DFT results

HSEsol gives BaSrH₃NO₆ in P-6, #174 (remark: doubtful: it includes the strain energy of another functional's geometry) an excess enthalpy over a mechanical mixture of P-62m Sr₂H₃NO₆ and P-62m Ba₂H₃NO₆ of 2.831 meV per atom.